First-principles data

When Cs₂RuF₂I₃Br (No. 42) is calculated with DFT (r2SCAN) (remark: doubtful: the cell and its end members may not have kept one structure), the E_mix (ref. Cs₂RuF₂Br₄ and Cs₂RuF₂I₄, both I4/mmm) is 4.859 meV atom⁻¹.